Calculations on substitutional defect Al_Sn in an unsupported 1T-SnS2 sheet one monolayer thick with rev-vdW-DF2 (remark: such values missed their lab check) yield a double donor level (+1/+2) above E_v of -0.40 eV, a double donor level (+1/+2) below E_c of 1.88 eV, an ε(+2/+1) − E_vac of -7.34 eV, a transition level (-1/+1) above E_v of 0.53 eV, a transition level (-1/+1) below E_c of 0.95 eV and an ε(+1/-1) − E_vac of -6.42 eV.
With DFT-HSE06, we obtain for a Ni-for-Ga substitution in alpha-GaN (net spin moment: 3 μB for charge 0, 2 μB for charge -1) an acceptor level (-1/0) above E_v of 1.66 eV and an acceptor level (-1/0) below E_c of 1.55 eV.
With dielectric-dependent range-separated hybrid r²SCAN, we obtain for Ti_ad on free-standing ML GaS (remark: the same atoms are lower as another defect; an unsure charge correction; such values missed their lab check) a double acceptor level (-2/-1) above E_v of 4.01 eV, a double acceptor level (-2/-1) below E_c of 0.29 eV and an ε(-1/-2) − E_vac of -3.33 eV.
Calculations on F in an interstitial position in monoclinic HfZrO4 (P2_1) (chemically ordered alloy) with r²SCAN with HSE06 band edges (remark: a lower state may be missing; the guest may have taken a host atom's site; the host's gap may be too narrow; the carriers probably lie mostly on the host's atoms) yield a transition level (-1/+1) above E_v of 1.75 eV and a transition level (-1/+1) below E_c of 3.96 eV.
Calculations on Ag in an interstitial position in α-quartz SiO2 (P3_221) with DD-RSH-CAM (remark: a lower state may be missing; less sure for a partly filled d or f shell; the host's gap may be too wide; this method missed its lab check) yield a transition level (-1/+1) above E_v of 8.48 eV and a transition level (-1/+1) below E_c of 2.44 eV.
Calculations on the complex formed by a Si vacancy defect and a C-for-Si substitution in zinc-blende SiGe (F-43m) (ordered-alloy cell, N↑ − N↓ equivalent to 1 μB with defect charge -1 and 0 μB with defect charge -2) with DFT-HSE06 (remark: the spin is unsure; the same atoms are lower as another defect) yield a double acceptor level (-2/-1) above E_v of 0.72 eV and a double acceptor level (-2/-1) below E_c of 0.37 eV.
With DD-RSH-CAM, we obtain for Au in an interstitial position in orthorhombic HfO2 (Pca2_1) (remark: a lower state may be missing; spin-orbit coupling matters here, and is left out; the carriers may be the host's own; less sure for a partly filled d or f shell; a charge may not be stable; this method missed its lab check) a transition level (+3/+4) above E_v of 0.84 eV, a transition level (+3/+4) below E_c of 6.26 eV, a triple donor level (+2/+3) above E_v of 2.23 eV, a triple donor level (+2/+3) below E_c of 4.87 eV, a double donor level (+1/+2) above E_v of 2.37 eV and a double donor level (+1/+2) below E_c of 4.73 eV.
With DD-RSH-CAM, we obtain for a Sr-for-Si substitution in tetragonal GeSi3 (P-4m2) (at the 2g position of the ordered alloy, a site surrounded by 2 Si and 2 Ge atoms at 2.38 Å on average) (remark: a charge may not be stable; may be too deep; this method missed its lab check) a double acceptor level (-2/-1) above E_v of 0.86 eV and a double acceptor level (-2/-1) below E_c of 0.03 eV.